DFT results

r2SCAN run on amorphous In-Ga-Zn-O (In:Ga:Zn = 5:1:6), O atom (bonded to 1 In, 1 Ga and 1 Zn; 3.14 Å from the defect) at an O vacancy (charge +2; the missing O was bonded to 2 In and 1 Ga; nearest metals Ga at 1.8 Å, In at 2.4 Å, In at 2.6 Å, Zn at 3.2 Å and In at 3.5 Å) (remark: not checked against measurements; a learned potential made the glass; without the cell's charged background, about 0.2 eV higher per unit of positive charge; with the core hole its sign may differ) finished: initial-state O 1s core-level binding energy shift relative to the O average in the defect-free film = -0.25 eV, initial-state chemical shift of the O 1s XPS binding energy from the same atom's defect-free value = -0.01 eV
harmonic transition-state theory on r2SCAN+rVV10//rev-vdW-DF2 run on the reaction SiH3N(CH3)2* → N(CH3)2* + SiH3* on Si-terminated NiSi2(111) precovered with 5.2 CH2CHCH2 per nm², 1.15 nm² cell (remark: the same calculation in rev-vdW-DF2 missed its lab check on clean surfaces' barriers; the layer has a lower arrangement that the search missed; the barrier may be too high, as the path starts above the reactants' lowest state; the surface itself rearranges; the search may have missed a lower arrangement of the layer; the path may rise further; only an estimate, as no saddle converged; may be too fast, as any rise to the separated fragments isn't counted) finished: log10(s_r) at 300 °C, with s_r the reactive sticking coefficient without blocking by the layer = -24.4
HSE06 run on zinc-blende GaAs (F-43m), S on As's site next to interstitial H, charge +1, spin 1/2, about C3v symmetry, nucleus: Ga with 1 H at 1.76 Å and 3 As at 2.42 Å, 3.36 Å from the atom with the most spin (remark: this charge is never the stable one; the isotropic part lacks core polarization) finished: smallest-magnitude principal value of the ⁶⁹Ga hyperfine tensor = 333 MHz, gallium-69 hyperfine parameter along the principal axis of second-strongest coupling = 333 MHz, ⁶⁹Ga principal hyperfine coupling constant (largest in magnitude) = 601 MHz
r2SCAN+rVV10 run on α-In2Se3-structured In2S3 single layer, at -4% biaxial strain, in a form with sixfold metals and the middle anion off-centre, on the polar form's lattice (remark: not checked against measurements) finished: total-energy difference E − E(polar) = -144.47 meV per 5-atom cell
DD-PBE0 on HSE06 geometries run on α-quartz silica (P3221), (Ga_{Si}–Al_{Si}) defect complex, charge -1, spin 1/2, about C1 symmetry, nucleus: Si with 4 O at 1.58 to 1.62 Å, 3.4 Å from the atom with the most spin finished: local spin population from Voronoi analysis = 0.000 electrons
r2SCAN run on tetragonal IrO2 (iridium oxide) (P42/mnm), V_O–N complex (remark: not checked against measurements) finished: log10 of the vacancy concentration per host atom required to trap 50% of the N at 100 °C = -77.1, log10 of the vacancy concentration per host atom required to trap 50% of the N at 400 °C = -42.7, log10 of the vacancy concentration per host atom required to trap 50% of the N at 800 °C = -26.8
PBEsol at r2SCAN's lattice run on β-Si3N4 (P63/m), Mg on Si's site next to Ti on Si's site, charge -1, C1 symmetry, local vibrational mode: the 3rd highest of 4, mostly of atoms other than the defect's Mg, in a phonon gap (remark: its lab check passed, but had no case like this) finished: mode frequency (harmonic) = 775 1/cm
r2SCAN+rVV10 on rescaled r2SCAN geometries run on orthorhombic NiSi (nickel monosilicide) (Pnma), I_{i}, ground-state site, I source gas: I2 (remark: not checked against measurements; the lowest interstitial has a host atom off its site, which may take a high barrier to reach; the small cell strains the interstitial, raising its energy) finished: dissolution energy neglecting zero-point vibrations = 6.71 eV, solution energy including r2SCAN zero-point energy = 6.73 eV
HISS run on interstitial O near the interface of HfO2/SiO2 on Si(001), 2.0 Å into the amorphous SiO2 from interface 2, the first interface of SiO2 with HfO2, bonded to 1 Hf + 1 Si at charge -2 (remark: one site in one model; shallow levels aren't counted) finished: charge state of lowest formation energy over the whole Si band gap = -2 e
HSE06 on r2SCAN geometries run on amorphous gallium zinc oxide with an atomic Ga:Zn ratio of 1:5, O atom (bonded to 4 Zn; 3.41 Å from the defect) at an O vacancy holding one H (charge +1; as H on metal; the missing O was bonded to 1 Ga and 3 Zn; nearest metals Zn at 1.7 Å, Zn at 2.1 Å, Zn at 2.2 Å, Ga at 3.0 Å and Zn at 3.4 Å) (remark: such values missed their lab check; a learned potential made the glass) finished: ¹⁷O quadrupolar coupling constant C_Q = -1.61 MHz
r2SCAN on r2SCAN+rVV10 geometries run on 2H-stacked WS2 (P63/mmc) in which carbon substitutes for 2.08% of the sulfur atoms (impurity density 7.7×10²⁰ cm⁻³), bulk layered host at its undoped r2SCAN+rVV10 lattice constants, regularly spaced neutral dopants, without spin-orbit effects (remark: not checked against measurements; the valence band edge is ill-defined) finished: calculated in-gap impurity band centroid above the valence band edge = 0.39 eV, calculated energy of the in-gap impurity band bottom with respect to the valence band edge = 0.34 eV, calculated upper edge of the in-gap impurity band relative to the VBM = 0.48 eV, in-gap impurity band (IB) occupancy = 0.0 %, degree of localisation on C of the impurity band in the gap = 21 %, weight on the first coordination shell of C of the impurity band (IB) within the bandgap = 11 %
r2SCAN run on Cl segregated to the coincidence interface between Cu(111) and Mo(110), most stable site, 1 solute atom per 1.11 nm² of interface area, commensurate at 10:8 surface cells, rotation 5.3°, ε(Mo) = 0.3% and -1.7% (remark: an idealized interface, with no sites tried inside the Mo) finished: minimum Cl-Cu distance from the solute = 2.44 Å, minimum Cl-Mo distance from the solute = 2.45 Å, atoms-in-molecules (AIM) charge of the Cl solute atom = -0.68 e, Cl solute Voronoi volume = 13.4 Å^3